Cu2CoBr5 [Cm] by r2SCAN+U+rVV10 => net magnetization 0.25 μB/atom
NaLiPuS3 [P21/m, monoclinic] by r2SCAN => net magnetization 0.67 μB/atom
MgCo4As2 [P42/mnm, tetragonal] by r2SCAN => net magnetization 0.71 μB/atom
MnPd14Au [P4/mmm, tetragonal] by r2SCAN => net magnetization 0.55 μB/atom
SrNp2F11 [Ibam] by r2SCAN+U => net magnetization 0.36 μB/atom
Ca2ScRhO6 [P21/c, monoclinic] by r2SCAN => net magnetization 0.20 μB/atom
Ti6CrSb2 [P-62m, hexagonal] by r2SCAN => net magnetization 0.00 μB/atom
KNaNbF6 [C2/c, monoclinic] by r2SCAN => net magnetization 0.11 μB/atom
NiCu [P4/nmm] by r2SCAN => net magnetization 0.31 μB/atom
CaCuPtO4 [Imma, orthorhombic] by r2SCAN+U => net magnetization 0.00 μB/atom
Fe6CoGe [P4/mmm, tetragonal] by r2SCAN => net magnetization 2.22 μB/atom
CeMn(AsO4)2 [I-4m2, tetragonal] by r2SCAN+U => net magnetization 0.00 μB/atom
Ni3ZrS3 [R-3] by r2SCAN => net magnetization 0.00 μB/atom
Tl2Cu3RuF12 [C2/m, monoclinic] by r2SCAN+U => net magnetization 0.17 μB/atom
CsCoNpSe3 [Cmcm] by r2SCAN+rVV10 => net magnetization 0.00 μB/atom
CeOs4P12 [Im-3] by r2SCAN => net magnetization 0.00 μB/atom
Hg2Ga2Br7 [Cm] by r2SCAN+rVV10 => net magnetization 0.04 μB/atom
Cs3CuCl5 [Ibam, orthorhombic] by r2SCAN+rVV10 => net magnetization 0.11 μB/atom
La2MgRh4Sb3 [P-4m2, tetragonal] by r2SCAN => net magnetization 0.00 μB/atom
K2PuI4Cl2 [C2/m] by r2SCAN+U => net magnetization 0.00 μB/atom
Ba2Rh4Sn3Bi [P-4m2, tetragonal] by r2SCAN => net magnetization 0.03 μB/atom
EuLu2F8 [C2/m, monoclinic] by r2SCAN => net magnetization 0.64 μB/atom
V2CoNiIr2Al2 [P-4m2, tetragonal] by r2SCAN => net magnetization 0.51 μB/atom
CuMgSnS4 [Imma, orthorhombic] by r2SCAN => net magnetization 0.00 μB/atom